revPBE gives InLi7O4 [C2/m] a hole effective mass m_h* harmonically averaged over directions of 3.147 m_0.
rev-vdW-DF2 predicts that Ge4SSe3 [Pm] has a theoretical minimum direct energy gap of 0.996 eV.
PBEsol gives Sc5InN6 [P2/m] a ΔE_f of -1.7 eV per atom.
PBE0@PBE predicts that alpha-AlF3 [R-3c] (at 2 GPa) has a theoretical band gap E_g of 11.0 eV. As measured, AlF3 (R-3c) at ambient pressure has a band gap of 11.0 eV (approximate value).
LDA gives Ag3Cu3Pb2 [Pmm2] a volume per atom of 17 Å3/atom.
HSE06@PBE predicts that WMo3S5Se3 [Pm] has a theoretical minimum direct energy gap of 1.723 eV.
r2SCAN+rVV10 predicts that InGa3Se4 [P3m1] ((0001) biaxial strain, ε = +1%) has a theoretical band gap E_g of 0.9 eV.
PBEsol gives B2 RuAl [Pm-3m] (+1.6% uniaxial strain along [001], other dimensions held) (remark: without LO-TO splitting) a highest Γ-point phonon frequency of 315 cm⁻¹.
MACE-MPA-0 (machine-learned potential) gives Co6ZrSiGe5 [P6mm] a volume per atom of 13 Å3/atom.
MACE-MPA-0+D3(BJ) (machine-learned potential) gives Zn4GeSi3P8 [P-4] a volume per atom of 19 Å3/atom.
r²SCAN gives TiSn3Se8 [P-3m1] a theoretical minimum direct energy gap of 0.483 eV.
PBEsol gives InBN2 [P3m1] (under an applied pressure of 4 GPa) a volume per atom of 10 Å3/atom.
TPSS gives ZrFeH2 [Cmmm] a DOS within ~0.2 eV of E_F of 0.587 states/eV per atom, a spin polarization around the Fermi energy of -12.02 % and a largest local magnetic moment (spin contribution) of 1.067 Bohr magnetons.
PBE predicts that Lu2AsPO8 [I-4m2] (+0.8% biaxial strain in the (100) plane) has a theoretical band gap E_g of 4.1 eV.
PBE+D3(BJ) predicts that WSSe [P-6m2] (-1% biaxial strain in the (0001) plane) has an out-of-plane strain normal to (0001) of 0.360 %.
LDA gives TiSiCSn [Pmm2] a DOS within ~0.2 eV of E_F of 1.025 states/eV per atom, an average v_F of 2.192 10⁵ m/s, a largest local magnetic moment (spin contribution) of 0.001 Bohr magnetons and a spin polarization around the Fermi energy of -2.64 %.